First-principles data

r²SCAN+rVV10 run on patrónite (VS4) finished: 11 component of the elastic stiffness tensor in Voigt notation = 78.5 GPa, 12 component of the elastic stiffness tensor in Voigt notation = 8.9 GPa, 13 component of the elastic stiffness tensor in Voigt notation = 27.9 GPa, 22 component of the elastic stiffness tensor in Voigt notation = 30.0 GPa, 23 component of the elastic stiffness tensor in Voigt notation = 8.4 GPa, 33 component of the elastic stiffness tensor in Voigt notation = 36.9 GPa
r2SCAN run on AuBe (P2_13) finished: 11 component of the elastic stiffness tensor in Voigt notation = 224 GPa, 12 component of the elastic stiffness tensor in Voigt notation = 128 GPa, 44 component of the elastic stiffness tensor in Voigt notation = 49.8 GPa